First-principles data

HSE06-D3(BJ) on r2SCAN+rVV10 geometries run on one H2 molecule on free-standing monolayer 1H-MoS2 with a vacancy of one Mo and three of its S neighbours (cut from the upper face), in its physisorption well on the upper side (remark: the defect has reconstructed, with an atom moved to another site) finished: theoretical gap between the filled and empty levels at Γ (in a periodic sheet of 77 atoms) = 1.44 eV